DFT results

Within HISS, interstitial H near the interface between nitrided SiO2 and the polar faces of 4H-SiC (1.5 Å into the amorphous SiO2 from interface 1, the Si face, (0001), of 4H-SiC against nitrided SiO2, bonded to 1 C at charge +2, bonded to 1 C at charge -1) (remark: one site in one model; one charge is only metastable; includes a wider rearrangement of the stack; not converged with the cell's size; the same calculation in HSE06 missed its lab check) is found to have a transition level above valence band of 4H-SiC (+2/+1) of -0.05 eV.